Simulation summary

With LDA + Kubo-Greenwood on PBEsol geometries, we obtain for randomly placed Re atoms on Rh sites in Rh [Fm-3m] (2.9 per 100 lattice sites, atoms at rest, averaged over directions) a ρ<sub>0</sub> of 5.0 uOhm cm and a concentration-normalised residual resistivity of the defects of 1.7 μΩ cm per % of sites.
Calculations on a surface Si atom (bonded to 3 Si, and to C of the adsorbate; 1.0 Å below the adsorbate-free surface's top heavy atom) beside intact adsorbed acetylacetone (enol) on clean silicon (111) surface with its 2×2 adatom–rest-atom reconstruction (adsorption density 0.65 nm⁻²) with r2SCAN ΔSCF on r2SCAN+rVV10 geometries (remark: the real surface's full reconstruction is left out; at best metastable, as a reacted form is lower) yield a binding energy E<sub>b</sub> of the silicon 2p3/2 level with respect to the vacuum level of the surface without adsorbates (calibrated to one measured line) of 104.16 eV, a ΔBE(Si 2p3/2) vs. the substrate peak of 0.09 eV, a Si 2p3/2 initial-state shift vs. the substrate line of -0.05 eV and a Si 2p3/2 final-state shift vs. the substrate line of 0.14 eV.
With HSE06 on r2SCAN geometries, we obtain for Cl on C's site at the Si core of the basal 30° Shockley partial in SiC [P63mc] (4H polytype, Burgers vector 1/3⟨1-100⟩, line along ⟨11-20⟩, glide plane (0001), core structure: glide set, with its core atoms paired along the line, one defect per 12.3 Å of line) (remark: not checked against measurements) a thermodynamically stable defect charge state at the core, midgap Fermi level of 3 e, a most stable charge state in the bulk with the Fermi level at mid-gap of 3 e, an ε(+3/+1) − E<sub>VBM</sub>,bulk at the core of 1.76 eV, an ε(+1/0) − E<sub>VBM</sub>,bulk at the core of 2.56 eV, an ε(0/-1) − E<sub>VBM</sub>,bulk at the core of 2.86 eV and a Fermi level above the bulk VBM at which the defect in the bulk changes between charge states +3 and +2 of 1.85 eV.
With PW6B95-D3(BJ) on a saddle from the learned potential OrbMol-v2, we obtain for the gas-phase protolysis Ru(Me-amd)2(CO)2 + HCl → Ru(Me-amd)Cl(CO)2 + HMe-amd (HMe-amd: N,N'-dimethylacetamidine, Me-amd: N,N'-dimethylacetamidinate) (remark: not checked against measurements; DFT didn't confirm this saddle) a TS electronic energy relative to the isolated reactants (singlet surface, step 1 of 2) of -12.1 kJ/mol.
With r2SCAN+rVV10, we obtain for the band of the Si-H stretch of SiH bonded to four Mo (one mode per cell) at the reacting site before the step SiH2* → SiH* + H* (earlier: SiH4 dissociates at its bond to H, then the fragment gives H to the face) on pristine Mo(110) slab (cell covering 1.1 square nanometres) (remark: not checked against measurements) an IR intensity per cell with the field normal to the surface of 34 km/mol.
Calculations on an O atom (of a hydroxyl; neighbours Zn at 2.04 Å (which has 5 O), In at 2.22 Å (6 O); H at 0.972 Å; 0.97 Å from the defect) at interstitial H (charge +1; as a hydroxyl; nearest metals Zn at 2.5 Å, Ga at 2.6 Å, In at 2.6 Å, Zn at 2.9 Å and In at 3.1 Å) in InGaZnO<sub>4</sub> quenched into the amorphous state at 270 K ps⁻¹ with r2SCAN with a full core hole (remark: such values missed their lab check; a learned potential made the glass) yield a shift in the O K-edge absorption threshold with respect to the same atom without the defect of 1.22 eV and a shift of the intensity-weighted mean energy of the O K-edge absorption vs. the same atom with the defect absent of 0.87 eV.
Calculations on an O atom (bonded to 1 In and 2 Zn; to 1 In and 3 Zn without the defect; 2.79 Å from the defect) at an O vacancy (charge 0; the missing O was bonded to 2 In and 1 Ga; nearest metals In at 1.6 Å, Ga at 1.7 Å, In at 2.4 Å, Zn at 3.3 Å and In at 3.6 Å) in amorphous In-Ga-Zn oxide (In:Ga:Zn = 5:1:6) with r²SCAN (remark: not checked against measurements; a learned potential made the glass; it may ionize in a larger cell; with the core hole its sign may differ) yield an O 1s XPS binding energy shift (initial-state approximation) referenced to the mean of all O sites in the defect-free film of -0.36 eV and a change in the atom's initial-state O 1s binding energy on introducing the defect of -0.24 eV.
Calculations on a shorted capacitor of polar (Pca21) Hf0.5Zr0.5O2 (001) between O-ended RuO2(100) electrodes (8 cation planes thick, ordered alloy, rutile RuO2 strained to fit the film, abrupt single-domain model, polarization counted from cubic fluorite, with 1/2 O removed for each outermost cation at its top interface, polarized toward the top interface, polarity named as it started) with r2SCAN+rVV10 (remark: not checked against measurements) yield an average out-of-plane polar cation–anion displacement in the bulk of 0.29 Å.